Calculations on an Al_Si-V_Si pair in diamond cubic Si (Fd-3m, No. 227) (N↑ − N↓ equivalent to 2 μB at q = -1 and 1 μB at q = -2) with HSE06 (remark: the spin is unsure; it has rearranged away from the named sites; other motions may carry the capture; such barriers missed their lab check, and real ones can be far lower) yield a Marcus capture barrier (hole capture at charge -2) of 1.75 eV.
Calculations on single Au adatom on a free-standing h-BN monolayer containing a single N vacancy with RPBE on r2SCAN+rVV10 geometries (remark: the same calculation in r2SCAN+rVV10 missed its lab check) yield a binding energy (at its deepest site, against the free atom, positive if bound) of 2.74 eV, an energy relative to the free atom (at the transition state for passing through) of 1.12 eV, an energy relative to an adatom on the pristine sheet (at its deepest site) of -2.93 eV and an energy relative to an adatom on the pristine sheet (at the transition state for passing through) of 0.93 eV.
Calculations on monoclinic (P21/c) ZrO2 with Ba on 9.38% of the cation sites and compensating vacancies on 4.69% of the O sites (stress-free, one quasi-random Zr29Ba3O61 cell) with PBEsol (remark: not checked against measurements; the polar phase is strongly distorted) yield an energy relative to the polar Pca21 phase of 0.6 meV per formula unit.
Calculations on an ordered monolayer of the carboxylic acid C9H18O2 (R-COOH → RCOO* + ½ H2, R = octyl) on bare Co(0001) (3.81 molecules per nm², 1 per cell) with rev-vdW-DF2 (remark: this kind of calculation missed its lab check; such changes were mostly too negative) yield a change in work function on coating of -1.41 eV.
Calculations on the gas-phase reaction AsMe3 + H2O → AsMe2(OH) + CH4 with CCSD(T)//PBE0-D3(BJ) (remark: not checked against measurements; the barrier from the reactants' complex may be much higher) yield an activation enthalpy at 298 K (one step, from separated reactants) of 261.7 kJ/mol.
With transition-state theory on PBEsol, we obtain for a single Ti adatom at an A step (with a square microfacet) of Ru(0001) (remark: the same calculation in r2SCAN+rVV10 missed its lab check on barriers) a rate per path of descending the step by a hop (25 °C) of 56 s⁻¹, a rate per path of descending the step by a hop (100 °C) of 7900 s⁻¹, a rate per path of descending the step by a hop (250 °C) of 2.2e+06 s⁻¹ and a rate per path of descending the step by a hop (400 °C) of 5.2e+07 s⁻¹.
Calculations on an O vacancy in amorphous In-Ga oxide (In:Ga = 1:2) (mean over O sites bonded to 1 In + 3 Ga) with r2SCAN (remark: a learned potential made the glass; not checked against measurements) yield an energy relative to the average O site (charge +2) of -0.28 eV.
With ωB97X-D3(BJ), we obtain for gaseous ScCl3(OH2)⁺ (doublet, cation of: aquatrichloroscandium) a shortest Sc-Cl distance (center to ligand) of 2.216 Å, a longest Sc-Cl distance (center to ligand) of 2.365 Å, a Sc-O distance of 2.136 Å, a smallest Cl-Sc-Cl angle of 68 degrees, a largest Cl-Sc-Cl angle of 126 degrees and a smallest Cl-Sc-O angle of 105 degrees.